[r²SCAN+rVV10] AlCl₃ on a (2×2)-O overlayer at fcc hollows on Pt(111), θ_O = 1/4 ML, 0.94 intact molecules per nm²: d_min(Cl_ads-Pt_surf) = 2.47 Å, d_min(Al_ads-O_surf) = 1.80 Å, largest Δd(Al-Cl) on adsorption = 0.182 Å